Computed values

- Ca2IrGa6 in C2/m: r²SCAN CIE L* 82, colour parameter a* 0.00, CIE b* 4, chroma C* 4
- SnU3Rb4O12 in Im-3m, #229: r²SCAN shifted to the HSE06 gap + spin-orbit coupling long-wavelength refractive index 2.16, high-frequency relative permittivity 4.66, refractive index at 589 nm 2.29, absorption threshold for vertical transitions at α = 1 μm⁻¹ 2.41 eV, calculated blueshift of the absorption onset from the bandgap 0.09 eV, absorption threshold for vertical transitions at α = 10 μm⁻¹ 3.39 eV
- PaTlTeO6 in P-31c, #163: r²SCAN electron effective mass m* 23.00 m_e
- SrAm2P2O8 in R-3m, #166: r²SCAN shifted to the HSE06 gap calculated blueshift of the absorption onset from the bandgap 0.28 eV, absorption threshold for vertical transitions at α = 10 μm⁻¹ 3.00 eV, direct optical absorption coefficient α at λ = 589 nm 0.00 per μm, maximum theoretical PV efficiency for a 0.5-micrometer-thick absorber (direct absorption only) 6.3 %
- PuRbCl6 in P-31c, #163: r²SCAN+rVV10 shifted to the HSE06 gap calculated blueshift of the absorption onset from the bandgap 0.38 eV, absorption threshold for vertical transitions at α = 10 μm⁻¹ 2.88 eV, direct optical absorption coefficient α at λ = 589 nm 0.00 per μm, maximum theoretical PV efficiency for a 0.5-micrometer-thick absorber (direct absorption only) 7.7 %
- Ta2IrAl3 in P63/mmc: r²SCAN K0 202 GPa
- CuZn2TeO6 in P21/c: r²SCAN energy separation to the next valence band of the same spin 0.00 eV
- RbCl4F in C2/c, #15: r²SCAN+rVV10 shifted to the HSE06 gap absorption threshold for vertical transitions at α = 1 μm⁻¹ 3.88 eV, calculated blueshift of the absorption onset from the bandgap 0.23 eV, absorption threshold for vertical transitions at α = 10 μm⁻¹ 4.43 eV, direct optical absorption coefficient α at λ = 589 nm 0.00 per μm, maximum theoretical PV efficiency for a 0.5-micrometer-thick absorber (direct absorption only) 0.1 %
- Au4CuSi in P-1, #2: r²SCAN DOS at EF 0.26 per eV per atom
- CuH10P4O16 in P-1, #2: r²SCAN+rVV10 shifted to the HSE06 gap n(589 nm) at 13° from c 1.53, principal refractive index at 589 nm (44° from b) 1.56, RI at 589 nm (vibration direction 40° from a) 1.59
- ZnAuHfMg in F-43m, #216: r²SCAN formation energy -0.40 eV atom⁻¹
- K2PaTaO6 in P4mm: r²SCAN shifted to the HSE06 gap long-wavelength refractive index 1.95, high-frequency relative permittivity 3.80, refractive index at 589 nm 1.99, long-wavelength Δn 0.012, birefringence (λ = 589 nm) 0.016, reciprocal dispersive power 35
- LuNi2Al3 in P6/mmm: r²SCAN Re εr at 633 nm wavelength -0.82, ε″(633 nm) 11
- Rb2NaGaI4 in P2/m: r²SCAN+rVV10 mean atoms-in-molecules (AIM) basin volume for Rb 30.0 Å^3, mean atoms-in-molecules (AIM) basin volume for Na 10.8 Å^3, mean atoms-in-molecules (AIM) basin volume for Ga 25.8 Å^3, mean atoms-in-molecules (AIM) basin volume for I 57.3 Å^3
- Cu2PdNi in Pmmn, #59: r²SCAN mean Bader effective charge QB of Ni 0.13 e, mean Bader effective charge QB of Pd -0.38 e, mean Bader effective charge QB of Cu 0.13 e
- AgPuF6 in R-3: r²SCAN+U magnitude of ms(Pu) with SOC 2.65 μB, net spin magnetisation including spin-orbit coupling 2.85 μB per formula unit